Formula, Case, Functional, Remark, Result
amorphous InGaZnO_x (In/Ga/Zn molar ratio 1/2/1), "O atom (bonded to 1 In, 1 Ga and 1 Zn; 3.53 Å from the defect) at an O vacancy holding two H (charge +2; as one H on metal and a hydroxyl; the missing O was bonded to 1 In, 2 Ga and 1 Zn; nearest metals Zn at 1.8 Å, In at 2.0 Å, Ga at 2.4 Å, Ga at 2.8 Å and Ga at 3.2 Å)", DFT (r2SCAN), such values missed their lab check; a learned potential made the glass; includes a lasting rearrangement of the glass, NQCC C_Q for ¹⁷O 5.81 MHz; η (EFG) 0.62
a-InGaZnO4 model prepared by cooling at 3 K/ps, "O atom (bonded to 3 Ga; 3.96 Å from the defect) at interstitial H (charge -1; as a hydroxyl; nearest metals Ga at 2.6 Å, Ga at 2.6 Å, Zn at 3.1 Å, Zn at 3.1 Å and Zn at 3.2 Å)", HSE06 on r2SCAN geometries, "such values missed their lab check; a learned potential made the glass; metals trap two of the electrons, and in HSE06 such forms are almost never as stable as charge +1; includes a lasting rearrangement of the glass", NQCC C_Q for ¹⁷O 6.47 MHz
amorphous In-Ga-Zn oxide (In:Ga:Zn = 3:1:2), "O atom (bonded to 4 In; 3.21 Å from the defect) at interstitial H (charge +1; as a hydroxyl; nearest metals Ga at 2.4 Å, In at 2.6 Å, In at 2.6 Å, Zn at 2.7 Å and In at 2.8 Å)", LAK on r2SCAN geometries, such values missed their lab check; a learned potential made the glass, NQCC C_Q for ¹⁷O 1.54 MHz
amorphous In-Ga-Zn oxide (In:Ga:Zn = 1:4:1), "O atom (bonded to 2 Ga and 2 Zn; 2.91 Å from the defect) at an O vacancy (charge 0; the missing O was bonded to 3 Ga; nearest metals Ga at 1.5 Å, Ga at 1.7 Å, Ga at 2.3 Å, Ga at 3.1 Å and Zn at 3.1 Å)", HSE06 on r2SCAN geometries, such values missed their lab check; a learned potential made the glass, NQCC C_Q for ¹⁷O -2.75 MHz